First-principles data

r²SCAN, of the electrons alone, at long wavelengths predicts that ZnSrF4 [Cmc21] has an optical index n of 1.511 and a birefringence Δn of 0.027. When ZnSrF4 (I41/a) is measured, the refractive index is 1.455 (at 589 nm, mean index of uniaxial crystal). r²SCAN, of the electrons alone, at long wavelengths predicts that LiCaSb [P63mc] has an optical index n of 3.059 and a birefringence Δn of 0.274. PBEsol, of the electrons alone predicts that LiNa2F3 [P-3m1] has an optical index n of 1.398 and a birefringence Δn of 0.001. r²SCAN, of the electrons alone, at long wavelengths gives ZnCuP [F-43m] an optical index n of 4.379 and a birefringence Δn of 0.000.